{"compound": "gaseous SbH2(SH)", "system": "name: dihydrido(sulfanyl)antimony", "method": "binary-encounter-Bethe (BEB) theory on G0W0 levels//ωB97X-D3(BJ)", "remark": "not checked against measurements", "total electron-impact ionization cross section at 10 eV [Å²]": 0.104, "total electron-impact ionization cross section at 12 eV [Å²]": 0.947, "total electron-impact ionization cross section at 15 eV [Å²]": 2.76, "total electron-impact ionization cross section at 20 eV [Å²]": 5.41, "total electron-impact ionization cross section at 30 eV [Å²]": 8.53, "total electron-impact ionization cross section at 50 eV [Å²]": 10.2}
{"compound": "gaseous MnBr(CO)4", "system": "name: bromotetracarbonylmanganese", "method": "binary-encounter-Bethe (BEB) theory on G0W0 levels//ωB97X-D3(BJ)", "remark": "not checked against measurements", "total electron-impact ionization cross section at 10 eV [Å²]": 0.234, "total electron-impact ionization cross section at 12 eV [Å²]": 1.18, "total electron-impact ionization cross section at 15 eV [Å²]": 2.71, "total electron-impact ionization cross section at 20 eV [Å²]": 5.98, "total electron-impact ionization cross section at 30 eV [Å²]": 11.9, "total electron-impact ionization cross section at 50 eV [Å²]": 17.4}